First-principles data

Calculations on IrRu$_2$ (P$\bar{6}$m2) with PBEsol yield a formation energy from the elements of 0.0 eV atom⁻¹.

With rMS-RPBEl, we obtain for ZnPd$_3$ (P$\bar{6}$m2) a formation energy from the elements of -0.2 eV atom⁻¹.

With r2SCAN+rVV10, we obtain for WCaSrBaO$_6$ (Cm) a formation energy from the elements of -3.1 eV atom⁻¹.

With HSE12s, we obtain for Ba3Mg3Pd3Zn2Cd (Cm) a calculated E$_g$ of 0.0 eV.

With PBEsol, we obtain for GaCuRhIr (F$\bar{4}$3m) a C$_{44}$ of 134.6 GPa, a Poisson's ratio (Hill) of 0.332, a polycrystalline longitudinal sound velocity of 5.147 km/s, a speed of sound (shear waves, polycrystal) of 2.580 km/s and a Debye temperature from elastic constants of 365.9 K.

Calculations on InCu$_5$ (C2/m) ((001) in-plane biaxial strain of -3%) with PBEsol yield a near-Fermi-level density of states (DOS, window half-width ≈ 0.2 eV) of 0.308 states/eV per atom and an average of the two in-plane principal stresses (tension taken as positive) of -8.956 GPa.

With r²SCAN, we obtain for vanadium disilicide (Fddd) a formation energy from the elements of -0.4 eV atom⁻¹. When VSi2 (P6222) is measured, the formation enthalpy is -125.52 kJ/mol, or -0.43364 eV/atom (298 K).

Calculations on NaLi5Br2I4 (Cmmm) with HSE06 yield a calculated E$_g$ of 5.1 eV.